Computed values

formula; symmetry; system; functional; remark; result
(11-20)-oriented hexagonal MgZnGa surface; P-6m2; 8.7 Å thick layer; HSE06; doubtful: it includes the strain energy of another functional's geometry; surface energy 0.78 J/m²
monoclinic CoPt3Ni2Al6; C2/m; Ga on the Al site (Ga(Al)) (next to 2 Co, 2 Ni and 4 Pt), 1 in every 12 substituted; PET-OMat-S (machine-learned potential); not the ground state; energy of substitution 0.83 eV
MgLa2Ga2; -; film with its surfaces parallel to the (100) planes, approximately 8 Å thick, indexed in the unit cell of the ordered structure; r2SCAN; -; work function 2.83 eV
tetragonal Ca2PtPd3Al4; P-4m2; neutral Al vacancy (V(Al)) (site 3 of 3), 30-atom simulation cell, with respect to the elemental phases; MACE-MPA-0 (machine-learned potential); -; ΔE_f 1.77 eV
HfGeSi2O8; Immm; neutral O vacancy (next to 2 Si), 36-atom cell, from the pure elements; r2SCAN; -; ΔE_f 6.44 eV
hexagonal Ta2AgAl3; P6_3/mmc; neutral Ag on the Ta site (Ag(Ta)), 36-atom simulation cell; LDA; -; density of states within about 0.4 eV of the Fermi energy 0.354 states/eV per atom
(1 0 0)-oriented tetragonal SrAgZnSi2 surface; I-4m2; 6.4 Å thick layer; r2SCAN+D3(BJ); -; density of states within about 0.2 eV of the Fermi energy 0.424 states/eV per atom
trigonal SrNiTeO6; P312; neutral O vacancy (V(O)), 27-atom simulation cell; r2SCAN+rVV10; -; "net μ_spin per cell 2 μB; maximum atom-resolved spin moment 0.857 μB"
Ti4MnSe8; F-43m; (001) surface, 5.2 Å film; PBEsol; -; work function 4.72 eV
monoclinic In2Ga6AsSb7; Cm; neutral Ga vacancy (V(Ga)) (site 5 of 6), 48-atom simulation cell; r2SCAN; doubtful: the moment doesn't fit the electron count, so bands are partly filled on this k-mesh; computed E_gap (HOMO-LUMO) 0.000 eV
trigonal Cr2Ti3NbN6; P3m1; Mo on the Nb site (Mo(Nb)), 1 in every 4 substituted; r2SCAN+rVV10; -; "density of states within about 0.4 eV of the Fermi energy 0.295 states/eV per atom; spin polarization near the Fermi level -11.89 %; net μ_spin per cell 21.29 μB; maximum atom-resolved spin moment 2.485 μB"
triclinic Y6BiAs2S3; P-1; neutral S vacancy (V(S)) (site 2 of 2), 36-atom simulation cell; r2SCAN; -; density of states within about 0.4 eV of the Fermi energy 0.344 states/eV per atom
(0 1 0)-oriented orthorhombic SrNiF4 surface; Cmc2_1; 7.2 Å thick layer; HISS; not the ground state; maximum atom-resolved spin moment 1.810 μB
CdI2-type HfTe2; -; Br on the Te site (Br(Te)), 1 in every 18 substituted; HSE06+D3(BJ); -; density of states within about 0.4 eV of the Fermi energy 0.215 states/eV per atom
trigonal Ga3AlTeSe3; P3m1; Sb on the Te site (Sb(Te)) (next to 3 Al), 1 in every 6 substituted; SevenNet-l3i5+D3(BJ) (machine-learned potential); -; energy of substitution 1.03 eV
rhombohedral Zr2InC; R-3m; -; LDA; -; density of states within about 0.4 eV of the Fermi energy 0.371 states/eV per atom